Compound; Space group; System; Theory; Electronic density of states near the Fermi level (within about 0.4 eV) [states/eV per atom]
orthorhombic CuCa2O3; Immm, no. 71; -; TASK; 0.118
trigonal MoP; P3m1, no. 156; Pt dopant on a Mo site, 1 in 18; r2SCAN; 0.373
tetragonal Al3Ti; I4/mmm, no. 139; -; HISS; 0.276
cubic IrHf2; Fd-3m, no. 227; -; HSE06; 0.658